First-principles data

r2SCAN predicts that CuBe (space group Pm-3m) (pure shear stress on the (112) plane in the [-1-11] direction) (remark: the structure may change to another form before the highest stress) has a minimum eigenvalue of the acoustic tensor at 28% shear strain of 11.4 GPa.
RPBE//rev-vdW-DF2 gives the decomposition of SiH3N(CH3)2* to SiH2N(CH3)2* + H* over silicon-terminated NiSi2(111) with preadsorbed chlorine (8.7 atoms/nm²) (A = 1.15 nm²) (remark: the surface itself rearranges; the layer rearranges into a higher form than its reference, and a lower one may exist; the reactant is unbound in this method, so this means little) an Ea from the adsorbed reactant of 2.31 eV.
r2SCAN-D4/SMD//B3LYP-D4 predicts that acid hydrolysis of the Si–N bond in the silicon nitride cluster model Si(NH2)2(OH)-NHSiH3 by H3O⁺ in aqueous solution (6 additional explicit water molecules, 1 M etchant, associative mechanism) (remark: this method missed its lab check; the change with temperature is unreliable; probably overstates the barrier, as another protonated group would leave first; ωB97M-V's Si-N barriers are far below those from measured etch rates) has a lg(k/s⁻¹) per bond from Eyring theory at 80 °C and c(etchant) = 1 mol/L of 4.1 and a lg(k/s⁻¹) per bond from Eyring theory at 160 °C and c(etchant) = 1 mol/L of 5.8.
r2SCAN gives an O atom (bonded to 4 Zn; 2.99 Å from the defect) at an O vacancy with one H 2.1 Å away (charge -1; as H on metal; the missing O was bonded to 1 Ga and 2 Zn; the metals nearest to the vacant site are Ga at 1.4 Å, Zn at 1.7 Å, Zn at 1.7 Å, Zn at 2.9 Å and Ga at 3.2 Å) in amorphous Ga-Zn oxide (Ga:Zn = 1:5) (remark: not checked against measurements; a learned potential made the glass; metals trap two of the electrons, and in HSE06 such forms are almost never as stable as charge +1; without the cell's charged background, about 0.2 eV higher per unit of positive charge; with the core hole its sign may differ) an initial-state chemical shift of the O 1s binding energy from its mean in the defect-free film of -0.13 eV and an initial-state O 1s core-level binding energy shift relative to the same atom in the defect-free structure of -0.02 eV.
r2SCAN predicts that a defect pair of Si on the Y site and interstitial O in cubic yttrium oxide (space group Ia-3) (charge -1, C1 symmetry, local vibrational mode: the highest of 5 found about its light atoms, mainly a stretch of Si-O) (remark: its lab check passed, but had no case like this) has a harm. freq. of 933 cm⁻¹, a harmonic vibrational frequency with silicon-30 substituted for the defect's silicon-28 atom of 925 cm⁻¹ and a harmonic vibrational frequency with ¹⁸O substituted for ¹⁶O at the defect O atom of 899 cm⁻¹.
HSE06 predicts that polar orthorhombic Hf0.5Zr0.5O2 (space group Pca2_1) with 6.25% of the cations replaced by Mg and 12.5% by Ta (at zero stress, single quasirandom Hf13Zr13Ta4Mg2O64 supercell without domain walls, tensor axes: 1 long axis, 3 along P (P = 0 in fluorite)) (remark: not checked against measurements) has a second-order elastic constant C44 of 88 GPa, a second-order elastic constant C55 of 76 GPa and a second-order elastic constant C66 of 118 GPa.
rev-vdW-DF2 predicts that the reaction MoH2Cp2* → MoHCp2* + H* on Si-terminated tetragonal MoSi2(112) precovered with 3.6 N(CH3)2 per nm² (A = 1.65 nm²) (remark: this method missed its lab check on clean surfaces' barriers) has an Ea from the adsorbed reactant of 0.73 eV.
rev-vdW-DF2 gives an ordered monolayer of the aminosilane C10H17NSi (O-H* + R-SiMe2(NMe2) → O-SiMe2R* + HNMe2, R = phenyl) on hydroxylated α-Al2O3(1-102), with 4.1 terminal OH and 4.1 bridging OH per nm² (2.05 molecules per nm², 1 per cell) (remark: not checked against measurements) a grafting energy per molecule from the vapour onto the ungrafted surface (favourable when negative) of -1.24 eV and a grafting energy per unit area from the vapour onto the ungrafted surface (negative = favourable) of -2.5 eV/nm².
rev-vdW-DF2 gives in-diffusion of O at Si/Ti-terminated C54-TiSi2(131) (axes chosen so that a < b < c, 1.4 oxygen atoms per square nanometre, from its most stable site on the surface to its most stable site down to 2.15 Å below) (remark: not checked against measurements) an overall ΔE‡ (no ZPE correction) of 2.19 eV, a zero-point energy correction to the barrier of -0.02 eV and a kinetic prefactor (300 °C) of 7.3e+12 s⁻¹.
r2SCAN+rVV10 predicts that a surface O atom (bonded to Si, and to Mg of the adsorbate; 0.3 Å below the adsorbate-free surface's top heavy atom) beside the adsorbed product of the step O-Mg(C5H5)* + O3 → O-Mg(C5H5O3)* (earlier: MgCp2 binds at O-H and loses Cp as CpH) on α-cristobalite SiO2(101) with 4.9 single silanols per nm² (coverage 0.61 per nm²) (remark: the product may have lower forms) has an internuclear distance of the oxygen-silicon bond of 1.57 Å and an O–Mg bond length to the adsorbate of 1.90 Å.
r2SCAN gives H interstitial near the amorphous HfO2/amorphous In3GaZn2O8 interface (z = 6.3 Å into a-In3GaZn2O8 (z = 0 at interface 1), nearest bonded atoms 1 O at q = +1 and 2 In at q = -1, εF = ε_VBM of a-In3GaZn2O8, μ set by molecular H2) (remark: one site in one model; its depth differs with its charge; not checked against measurements) a formation energy of the defect with charge q = +1 of -1.80 eV.
ωB97M-V/SMD//B3LYP-D4 predicts that the aqueous-phase oxidation of Ga(OH)2(H2O)-AsH2 (a model cluster for GaAs) with Br2 at the Ga-As bond (3 additional explicit water molecules, 1 M etchant, stepwise oxidation, alternative to the lowest pathway found) (remark: this method missed its lab check; rough, as a constrained structure stands in for a saddle; the metal has fewer neighbors than in many solids, so may react far more easily than its film; the metal may hold too few waters; ωB97M-V's barriers on metals are below measured ones) has a free energy of activation ΔG_act (25 °C, max. rise from reactants or any prior minimum) of 12.9 kJ mol⁻¹.
r2SCAN on HSE06 geometries predicts that Re on Hf's site in monoclinic HfO2 (space group P21/c) (charge +2, spin 1/2, about C1 symmetry, nucleus: Hf with 7 O at 2.02 to 2.26 Å, 3.33 Å from the atom with the most spin) (remark: hardly checked against measurements for such a metal; the isotropic part lacks core polarization) has an A_iso(¹⁷⁷Hf) of 9.26 MHz and a ¹⁷⁷Hf dipolar HFC A_dip (A∥ = A_iso + 2A_dip) of 0.65 MHz.
PBEsol predicts that the band of the less bonded S-H stretch of hydrogen-bonded SH2 bonded to Zn (one mode per cell) at the reacting site before the step S-H* + HfCl4 → S-HfCl3* + HCl on zinc-blende ZnS(110), with one H2S for each top Zn, a third of them split into SH and H (1.2 nm² cell) (remark: not checked against measurements; rough, from few k-points) has an infrared intensity per cell, sum of the two in-plane polarizations of 2300 km/mol.
rev-vdW-DF2//r2SCAN+rVV10 predicts that the reaction O-Ti(OMe)3* + H2O → O-Ti(OH)(OMe)2* + MeOH (co-reactant's ligand exchange; following O-H* + Ti(OMe)4 → O-Ti(OMe)3* + MeOH; the grafted Ti is bonded to one O and one OH of the surface) on anatase TiO2(001) with a terminal hydroxyl coverage of 4.7 OH/nm² (surface supercell of 1.28 nm²) (remark: r2SCAN+rVV10 missed its lab check on barriers; a higher saddle may lie on the way; the barrier may be largely the molecule's release from another site; the saddle covers only a later part of the step; the saddle covers only part of the step) has an Eb,rev referenced to the adsorbed products of 0.00 eV.
r2SCAN predicts that an O atom (bonded to 1 In and 3 Zn at 1.93 to 2.13 Å) in non-crystalline In–Ga–Zn oxide with [In]:[Ga]:[Zn] = 1:1:2 (melt-quench model no. 7, without defects) (remark: such values missed their lab check; a learned potential made the glass) has a C_Q(¹⁷O) of 2.07 MHz and an EFG asymmetry parameter η of 0.47.